Q: What does rVV10 give for P substituting for S (next to 3 Hf) in HfTaS2Se2 (space group P3m1) (1 in 8)?
A: The electronic DOS in a window of about ±0.4 eV centered on the Fermi energy is 0.389 states/eV per atom.